Calculations on Ag2BeGeSe4 (I-4) with r2SCAN yield a refractive indices for light polarised (across c) of 2.846 and a refractive indices for light polarised (along c) of 2.812.
With r2SCAN+rVV10, we obtain for Ba2GeS4 (Pnma) a mean on site force constant (Ba) of 58 N/m, a mean on site force constant (Ge) of 285 N/m and a mean on site force constant (S) of 113 N/m.
With r2SCAN, we obtain for Mg2NbN3 (No. 15) (at 300 K) a lattice thermal conductivity of 20 W/(m K), an isotopically pure lattice thermal conductivity of 20 W/(m K), a lattice thermal conductivity in 100 nm grains of 9.9 W/(m K), a lattice thermal diffusivity of 8.2 mm²/s, an isochoric heat capacity of 2.43 MJ/(m³ K) and a heat capacity weighted anharmonic linewidth percent of frequency of 1.3.
With r2SCAN, we obtain for Cr4SiSe8 (No. 216) (at 300 K) a frequency below which heat is carried (50%) of 39 cm-1 and a frequency below which heat is carried (90%) of 74 cm-1.